Computed values

compound, symmetry, case, theory, result
SiN2, Pa-3, +1% uniaxial strain along [110], PBEsol, "frequency of the lowest Γ-point optical mode (negative values denote imaginary frequencies) 397.8 1/cm; relative permittivity ε_r (electronic contribution, averaged over directions) 5.609; direction-averaged n(0) 2.368"
SiS2, P6322, -, SevenNet-l3i5 (machine-learned potential), frequency of the lowest Γ-point optical mode (negative values denote imaginary frequencies) -142.8 1/cm
ordered HgGe0.5Si0.5As2, I-4, -, PET-OMat-S (machine-learned potential), frequency of the lowest Γ-point optical mode (negative values denote imaginary frequencies) 24.03 1/cm
MgAgSe2O6, C2/m, +2.4% uniaxial strain parallel to [100], SevenNet-l3i5 (machine-learned potential), frequency of the lowest Γ-point optical mode (negative values denote imaginary frequencies) 76.57 1/cm